r²SCAN predicts that Sc2YLaO6 [Cm] (uniaxial ε_[100] = +2.25%, ε_⊥ = 0) has an average nearest-neighbour interatomic distance of 2.111 angstrom, a shortest bond length from Y to its first coordination sphere of 2.232 angstrom and a first-shell Y bond distance (max.) of 2.439 angstrom.